First-principles data

| crystal | case | method | remark | adsorption energy before reaction (negative if bound) [eV] | reaction energy (from the separated reactants to the product) [eV] |
|---|---|---|---|---|---|
| Cl/Si(001)-(2×1) | reaction GeH2(g) + Cl* → GeH2Cl* (insertion in a surface bond) at a surface Si atom, 2.36 nm² cell | HSE06-D3(BJ)//r²SCAN+rVV10 | not checked against measurements | -0.55 | -1.92 |